Calculated properties

With vdW-DF-C09, we obtain for BaCuZn2 [R3m] a mean density of states in a window of roughly ±0.2 eV centred on E$_{F}$ of 0.565 states/eV per atom, an average band velocity magnitude at E$_{F}$ of 5.616 10⁵ m/s and a total energy with respect to the Cmcm structure of 10.08 meV atom⁻¹.